DFT results

Within r²SCAN, HfMoZn4 (F-43m) is found to have a number of electrons in occupied 5d states per Hf atom of 3.7, a DOS-weighted average of E − E$_{F}$ over occupied Hf 5d states of -1.71 eV, a number of electrons in occupied 4d states per Mo atom of 5.8, a DOS-weighted average of E − E$_{F}$ over occupied Mo 4d states of -1.23 eV, a number of electrons in occupied 3d states per Zn atom of 9.9 and a DOS-weighted average of E − E$_{F}$ over occupied Zn 3d states of -7.37 eV. Within r²SCAN+U, Cu2Fe5(PO4)6 (P-1) is found to have a number of electrons in occupied 2p states per O atom of 5.1 and a centroid of the occupied O 2p PDOS (E$_{VBM}$ = 0) of -4.54 eV. ScCuAs2 (P4/nmm) was studied in r²SCAN, where its number of electrons in occupied 4p states per As atom equals 3.8 and its DOS-weighted average of E − E$_{F}$ over occupied As 4p states equals -3.60 eV. dimanganese trisulfate (P2$_{1}$/c, monoclinic) was studied in r²SCAN+U, where its number of electrons in occupied 3d states per Mn atom equals 4.9, its centroid of the occupied Mn 3d PDOS (E$_{VBM}$ = 0) equals -3.67 eV, its number of electrons in occupied 3p states per S atom equals 1.2, its centroid of the occupied S 3p PDOS (E$_{VBM}$ = 0) equals -6.83 eV, its number of electrons in occupied 2p states per O atom equals 4.9 and its centroid of the occupied O 2p PDOS (E$_{VBM}$ = 0) equals -3.60 eV. Within r²SCAN, Ru$_{2}$AsP$_{3}$ (Pm, monoclinic) is found to have a number of electrons in occupied 4d states per Ru atom of 7.3, a centroid of the occupied Ru 4d PDOS (E$_{VBM}$ = 0) of -2.72 eV, a number of electrons in occupied 4s states per As atom of 1.6, a centroid of the occupied As 4s PDOS (E$_{VBM}$ = 0) of -11.03 eV, a number of electrons in occupied 4p states per As atom of 3.3 and a centroid of the occupied As 4p PDOS (E$_{VBM}$ = 0) of -3.67 eV. Within r²SCAN, ScYGe$_{2}$ (Pmc2$_{1}$, orthorhombic) is found to have a number of electrons in occupied 4d states per Y atom of 2.3, a DOS-weighted average of E − E$_{F}$ over occupied Y 4d states of -2.36 eV, a number of electrons in occupied 3d states per Sc atom of 1.8, a DOS-weighted average of E − E$_{F}$ over occupied Sc 3d states of -1.62 eV, a number of electrons in occupied 4s states per Ge atom of 1.3 and a DOS-weighted average of E − E$_{F}$ over occupied Ge 4s states of -8.94 eV. Within r²SCAN, Y$_{8}$NSe$_{3}$S$_{3}$ (R$\bar{3}$m, rhombohedral) is found to have a number of electrons in occupied 4d states per Y atom of 2.0, a DOS-weighted average of E − E$_{F}$ over occupied Y 4d states of -2.92 eV, a number of electrons in occupied 2p states per N atom of 4.1, a DOS-weighted average of E − E$_{F}$ over occupied N 2p states of -4.02 eV, a number of electrons in occupied 4p states per Se atom of 4.6 and a DOS-weighted average of E − E$_{F}$ over occupied Se 4p states of -4.86 eV. Cr(SH)S (Pnma) was studied in r²SCAN, where its number of electrons in occupied 3d states per Cr atom equals 4.7, its centroid of the occupied Cr 3d PDOS (E$_{VBM}$ = 0) equals -2.27 eV, its number of electrons in occupied 1s states per H atom equals 0.5, its centroid of the occupied H 1s PDOS (E$_{VBM}$ = 0) equals -5.95 eV, its number of electrons in occupied 3p states per S atom equals 4.6 and its centroid of the occupied S 3p PDOS (E$_{VBM}$ = 0) equals -3.35 eV. Ag6MnCl12 (R-3) was studied in r²SCAN+U+rVV10, where its number of electrons in occupied 4d states per Ag atom equals 9.7, its DOS-weighted average of E − E$_{F}$ over occupied Ag 4d states equals -2.82 eV, its number of electrons in occupied 3d states per Mn atom equals 5.1, its DOS-weighted average of E − E$_{F}$ over occupied Mn 3d states equals -3.76 eV, its number of electrons in occupied 3p states per Cl atom equals 5.5 and its DOS-weighted average of E − E$_{F}$ over occupied Cl 3p states equals -2.80 eV. Within r²SCAN, InZn$_{4}$Pt$_{3}$Sr$_{2}$ (P$\bar{4}$m2, tetragonal) is found to have a number of electrons in occupied 5d states per Pt atom of 9.4, a DOS-weighted average of E − E$_{F}$ over occupied Pt 5d states of -3.02 eV, a number of electrons in occupied 3d states per Zn atom of 10, a DOS-weighted average of E − E$_{F}$ over occupied Zn 3d states of -7.33 eV, a number of electrons in occupied 5s states per In atom of 1.5 and a DOS-weighted average of E − E$_{F}$ over occupied In 5s states of -5.77 eV. C$_{14}$H$_{14}$ClN$_{3}$O (P$\bar{1}$, triclinic) was studied in r²SCAN+rVV10, where its number of electrons in occupied 2p states per N atom equals 3.7, its centroid of the occupied N 2p PDOS (E$_{VBM}$ = 0) equals -6.50 eV, its number of electrons in occupied 3p states per Cl atom equals 5.7 and its centroid of the occupied Cl 3p PDOS (E$_{VBM}$ = 0) equals -1.57 eV. La2MnRh3Ge4 (P-4m2) was studied in r²SCAN, where its number of electrons in occupied 5d states per La atom equals 2.1, its DOS-weighted average of E − E$_{F}$ over occupied La 5d states equals -2.73 eV, its number of electrons in occupied 4f states per La atom equals 0.2, its DOS-weighted average of E − E$_{F}$ over occupied La 4f states equals -2.05 eV, its number of electrons in occupied 3d states per Mn atom equals 5.6 and its DOS-weighted average of E − E$_{F}$ over occupied Mn 3d states equals -3.10 eV. Sn$_{2}$Mg$_{6}$Ge (Immm, orthorhombic) was studied in r²SCAN, where its number of electrons in occupied 4p states per Ge atom equals 4.6 and its centroid of the occupied Ge 4p PDOS (E$_{VBM}$ = 0) equals -2.56 eV. Within r²SCAN, Sc$_{6}$Te$_{3}$SeS$_{2}$ (C2/m, monoclinic) is found to have a number of electrons in occupied 3d states per Sc atom of 2.0, a DOS-weighted average of E − E$_{F}$ over occupied Sc 3d states of -2.91 eV, a number of electrons in occupied 5s states per Te atom of 1.7, a DOS-weighted average of E − E$_{F}$ over occupied Te 5s states of -12.45 eV, a number of electrons in occupied 5p states per Te atom of 4.7 and a DOS-weighted average of E − E$_{F}$ over occupied Te 5p states of -4.02 eV. Within r²SCAN, Zr3Ru2In (P4/mmm) is found to have a number of electrons in occupied 4d states per Zr atom of 3.0, a DOS-weighted average of E − E$_{F}$ over occupied Zr 4d states of -2.45 eV, a number of electrons in occupied 4d states per Ru atom of 7.3, a DOS-weighted average of E − E$_{F}$ over occupied Ru 4d states of -2.73 eV, a number of electrons in occupied 5s states per In atom of 1.1 and a DOS-weighted average of E − E$_{F}$ over occupied In 5s states of -6.13 eV. Within r²SCAN, NiLuSi$_{2}$ (Cmcm, orthorhombic) is found to have a number of electrons in occupied 3p states per Si atom of 2.9 and a DOS-weighted average of E − E$_{F}$ over occupied Si 3p states of -4.14 eV. Within r²SCAN+rVV10, InBi$_{2}$Tl$_{3}$Te$_{6}$ (C2/m, monoclinic) is found to have a number of electrons in occupied 6s states per Tl atom of 1.9, a centroid of the occupied Tl 6s PDOS (E$_{VBM}$ = 0) of -5.18 eV, a number of electrons in occupied 6p states per Tl atom of 1.2, a number of electrons in occupied 6s states per Bi atom of 2.0, a centroid of the occupied Bi 6s PDOS (E$_{VBM}$ = 0) of -10.97 eV and a number of electrons in occupied 6p states per Bi atom of 2.6. Within r²SCAN, GaTa$_{5}$B$_{2}$ (I4/mcm, tetragonal) is found to have a number of electrons in occupied 2p states per B atom of 2.6 and a DOS-weighted average of E − E$_{F}$ over occupied B 2p states of -3.41 eV. ZnPt$_{4}$Nb$_{5}$ (P4/mmm, tetragonal) was studied in r²SCAN, where its number of electrons in occupied 4d states per Nb atom equals 4.3, its DOS-weighted average of E − E$_{F}$ over occupied Nb 4d states equals -2.40 eV, its number of electrons in occupied 5d states per Pt atom equals 8.8, its DOS-weighted average of E − E$_{F}$ over occupied Pt 5d states equals -4.16 eV, its number of electrons in occupied 3d states per Zn atom equals 9.9 and its DOS-weighted average of E − E$_{F}$ over occupied Zn 3d states equals -7.20 eV. C8H10N2OS (P-1) was studied in r²SCAN+rVV10, where its number of electrons in occupied 2p states per C atom equals 2.7, its centroid of the occupied C 2p PDOS (E$_{VBM}$ = 0) equals -5.31 eV, its number of electrons in occupied 1s states per H atom equals 0.6, its centroid of the occupied H 1s PDOS (E$_{VBM}$ = 0) equals -6.43 eV, its number of electrons in occupied 2p states per O atom equals 4.2 and its centroid of the occupied O 2p PDOS (E$_{VBM}$ = 0) equals -4.89 eV. C14H15N3O3 (P-1) was studied in r²SCAN+rVV10, where its number of electrons in occupied 2p states per N atom equals 3.4 and its centroid of the occupied N 2p PDOS (E$_{VBM}$ = 0) equals -4.98 eV. Within r²SCAN, lead tungsten oxide-III (P2$_{1}$/c, monoclinic) is found to have a number of electrons in occupied 2p states per O atom of 4.8 and a centroid of the occupied O 2p PDOS (E$_{VBM}$ = 0) of -2.61 eV. Within r²SCAN, Bi$_{2}$SrO$_{6}$ (P$\bar{3}$1m, trigonal) is found to have a number of electrons in occupied 6s states per Bi atom of 1.0, a centroid of the occupied Bi 6s PDOS (E$_{VBM}$ = 0) of -8.20 eV, a number of electrons in occupied 6p states per Bi atom of 1.1, a centroid of the occupied Bi 6p PDOS (E$_{VBM}$ = 0) of -3.35 eV, a number of electrons in occupied 2p states per O atom of 5.0 and a centroid of the occupied O 2p PDOS (E$_{VBM}$ = 0) of -1.43 eV. Within r²SCAN, Pt$_{3}$Ni$_{4}$V$_{2}$ (C2/m, monoclinic) is found to have a number of electrons in occupied 3d states per V atom of 3.9, a DOS-weighted average of E − E$_{F}$ over occupied V 3d states of -2.48 eV, a number of electrons in occupied 3d states per Ni atom of 8.8, a DOS-weighted average of E − E$_{F}$ over occupied Ni 3d states of -1.84 eV, a number of electrons in occupied 5d states per Pt atom of 8.9 and a DOS-weighted average of E − E$_{F}$ over occupied Pt 5d states of -4.23 eV.